Computed values

rhombohedral Sc2AlMoO6 (R3); HSE06; maximum absolute local magnetic moment on Mo (atomic-sphere integration) 1.65 μ_B
trigonal TlNiAlF6 (P312); r²SCAN+U; Curie–Weiss temperature -0.79 K
monoclinic Na5EuTaP4 (Cc); r²SCAN; abs(m_spin) on Eu (SOC) 6.75 μ_B; total spin magnetic moment with spin-orbit coupling 6.98 μB per formula unit
rhombohedral SrHgGa2Cl8 (R-3); r²SCAN+rVV10; electron occupation of the 5d subshell per mercury atom 10; occupied Hg 5d band centre relative to the VBM -3.85 eV; electron occupation of the 4s subshell per gallium atom 0.8; occupied Ga 4s band centre relative to the VBM -9.65 eV; electron occupation of the 4p subshell per gallium atom 1.5; electron occupation of the 3p subshell per chlorine atom 5.5
orthorhombic AgPdPt2O6 (Cmmm); r²SCAN; mean combined spin moment of each Ag atom and the polarization it induces 0.39 μ_B
rhombohedral HgZrSe2 (R-3m); r²SCAN+rVV10 shifted to the HSE06 gap; refractive index n (λ → ∞) 3.65; electronic dielectric constant 13.3; RI at 589 nm 4.19; optical birefringence (λ → ∞) 0.141; birefringence at a wavelength of 589 nm 1.836; energy at which direct absorption first reaches 1 per micrometre 0.58 eV
orthorhombic GeAsTe (Pnna); r²SCAN+rVV10; V/N 29.5 Å³ per atom
triclinic Sn4O(PO4)2 (P-1), 119Sn Mössbauer effect; r²SCAN; average Mössbauer isomer shift (IS) referenced to CaSnO3 or SnO2 2.97 mm/s
monoclinic TiNbO4 (P21/c); r²SCAN+U; magnitude of C_Q(Nb) 45.7 MHz; max. NQR freq. (Nb) 7.45 MHz
ZnBeTe2 (Cm); r²SCAN+rVV10; elastic constant C44 30.7 GPa; elastic constant C55 37.4 GPa; elastic constant C66 27.3 GPa; elastic constant C15 11.8 GPa; elastic constant C25 -4.7 GPa; elastic constant C35 -3.5 GPa
orthorhombic TlCoUS3 (Cmcm); r²SCAN; average Bader volume of Tl 30.1 Å³; average Bader volume of Co 12.9 Å³; average Bader volume of U 19.3 Å³; average Bader volume of S 27.1 Å³
trigonal CsKMoF6 (P-31c); r²SCAN+U; magnitude of C_Q(K) 2.81 MHz; max. NQR freq. (K) 1.40 MHz; main component V_zz of the EFG tensor at Mo 19.1 ×10²¹ V/m²; asymmetry parameter of the electric field gradient at Mo 0.00; magnitude of C_Q(Mo) 10.2 MHz; max. NQR freq. (Mo) 3.06 MHz
tau-MnAl (P4/mmm); r²SCAN; interband contribution to ε_2 at 0.5 eV 43; interband contribution to ε_2 at 0.75 eV 43; interband contribution to ε_2 at 1 eV 33; interband contribution to ε_2 at 1.25 eV 30; interband contribution to ε_2 at 1.5 eV 23; interband contribution to ε_2 at 2 eV 18
BaPb2Se3 (Immm); HSE06; calculated E_gap 1.95 eV
tetragonal Zr2ZnGa (P4/mmm); r²SCAN; bare Drude plasma energy 3.92 eV; lowest of the three principal unscreened plasma energies 2.89 eV; lowest volume plasmon energy E_p 15.65 eV; opaque-surface solar absorptance α_sol 44 %; daylight transmittance of a 10 nm film 27 %; spectral width of the hyperbolic regime 0.00 eV
monoclinic K2Re3Se6 (C2/c); HSE06; calculated E_gap 1.95 eV